We ran vdW-DF2 on tricarbonyl(2,3-dimethylbutadiene)ruthenium adsorbed on Mo(110), with half a layer of O in threefold hollows (2×1) (molecularly adsorbed at 0.89 per nm²) (remark: at best metastable, as a reacted form is lower in r2SCAN+rVV10) and found that its min. d(C–Mo), adsorbate C to surface Mo is 2.36 Å.

When acetone adsorbed on bare β-Mo2N(001) (molecularly adsorbed at 0.69 per nm²) is calculated with r²SCAN+rVV10 (remark: the surface is metastable, as it has a lower form), the min. d(C–Mo), adsorbate C to surface Mo is 2.29 Å, the min. d(O–Mo), adsorbate O to surface Mo is 2.14 Å, the min. d(H–Mo), adsorbate H to surface Mo is 2.04 Å, the largest change in C-O bond length on adsorption is 0.233 Å, the largest change in C-H bond length on adsorption is 0.033 Å and the largest Δr(C–C) upon adsorption is 0.020 Å.